{"formula": "Al3BN4", "sg": "P-43m, #215", "case": "(110) plane strained biaxially by -0.5%", "xc": "PBEsol", "volume [A^3/atom]": 9.2}